1. YZr$_{2}$Cu intermetallic (P4mm): MS-PBEl enthalpy of formation -0.1 eV per atom
2. Sc$_{2}$TeS (R-3m): optB88-vdW enthalpy of formation -1.7 eV per atom
3. Ti$_{4}$SiSn (C2/m): DFT (PBEsol) enthalpy of formation -0.5 eV per atom
4. scandium magnesium aluminum oxide ScMg$_{3}$AlO$_{6}$ (R3m): MACE-MPA-0 (machine-learned potential) enthalpy of formation -3.1 eV per atom
5. RbAgH2I4 (I222): PBEsol+D3 enthalpy of formation -0.7 eV per atom
6. Ti$_{3}$Ru intermetallic (Immm): hybrid DFT (HSE06) (remark: doubtful: it includes the strain energy of another functional's geometry) enthalpy of formation -0.5 eV per atom
7. La$_{2}$PSe (P4/mmm): hybrid DFT (HSE06) (remark: doubtful: it includes the strain energy of another functional's geometry) enthalpy of formation -2.1 eV per atom
8. Zn$_{4}$OTeS$_{2}$ (P-42m): SevenNet-0 (machine-learned potential) enthalpy of formation -0.7 eV per atom